LDA gives monoclinic Bi₂Ga₂In₃ (C2/m) a density of states within about 0.2 eV of the Fermi energy of 0.426 states/eV per atom.